DFT results

At the DD-PBE0 on HSE06 geometries level, the Mg-Be pair (Mg_Al–Be_Al) in AlN (charge 0, spin 1, about C1 symmetry, nucleus: N with 3 Al at 1.88 to 1.89 Å, with the most spin) shows an isotropic hyperfine parameter A_iso of ¹⁴N of 10.5 MHz, a ¹⁴N dipolar HFCC A_dip (A∥ = A_iso + 2A_dip) of 17.7 MHz, a ¹⁴N nuclear quadrupole coupling constant of 5.76 MHz and a spin density integrated over the atom's Voronoi cell of 0.765 electrons. According to PBEsol on HSE06 geometries, the Ca-Ca pair (Ca_Ga–Ca_Ga) in GaN (charge -1, spin 1/2, about Cs symmetry, nucleus: N with 4 Ga at 1.93 to 1.96 Å, 2.94 Å from the atom with the most spin, mean of 2 alike) has an isotropic hyperfine parameter A_iso of ¹⁴N of 2.01 MHz, a ¹⁴N dipolar HFCC A_dip (A∥ = A_iso + 2A_dip) of 3.01 MHz, a ¹⁴N nuclear quadrupole coupling constant of 0.37 MHz and a spin density integrated over the atom's Voronoi cell of 0.056 electrons.